DFT results

[r²SCAN+rVV10] 4-atom Zn cluster on the bare m-HfO2(-111) surface, most stable isomer lying flat on the surface: shortest intracluster Zn–Zn distance = 2.41 angstrom, shortest bond length to surface O = 1.94 angstrom, cluster charge by Bader (QTAIM) partitioning = 0.35 e, total Hirshfeld spin moment of the cluster = 0.0 μ_B, binding energy of the cluster to the surface, relative to the free cluster in the same frozen geometry (positive if bound) = 2.98 eV